Calculated properties

hexagonal Ba3MgTiWO9 [P63mc] by r2SCAN with spin–orbit coupling → r2SCAN band gap with spin-orbit coupling 3.26 eV